## regular O atom near the interface of SiO2 on 4H-SiC(1-100), 1.2 Å into the amorphous SiO2 from interface 2, total charge +1, reaction: H in a bond of the channel → H on the interface's O
DFT-HSE06 results
remark: one path at one site in one model; not checked against measurements
Ea (forward): 1.43 eV
Ea,rev: 2.21 eV
reaction energy, ΔE: -0.78 eV

## SiO2 on (001) silicon (model 3), Si dangling bond (backed by three Si, a centre of the Pb family) near the interface, 0.9 Å into the Si from interface 1, total charge 0, reaction: Si-H + H′2 → Si-H′ + HH′
RPBE results
remark: one path at one site in one model; the same calculation in HSE06 missed its lab check
Ea (forward): 2.48 eV
Ea,rev: 2.30 eV
reaction energy, ΔE: 0.18 eV

## O vacancy near the interface of monoclinic HfO2 with its (001) face on amorphous SiO2, 0.5 Å into the monoclinic HfO2 from interface 2, total charge 0, reaction: the O vacancy + H2 → 2 H on its cations
RPBE results
remark: one path at one site in one model; the start is hardly a minimum; not checked against measurements
Ea (forward): 0.00 eV
reaction energy, ΔE: -2.23 eV

## Si dangling bond (Si_2O≡Si•) near the interface of the HfO2/SiO2 stack with Si(001) (model 2), 0.5 Å into the Si from interface 1, the upper (001) face of Si against SiO2, total charge 0, reaction: Si• + HCl → Si-Cl + H
r2SCAN+rVV10 results
remark: one path at one site in one model; not checked against measurements
Ea (forward): 0.53 eV
Ea,rev: 0.42 eV
reaction energy, ΔE: 0.11 eV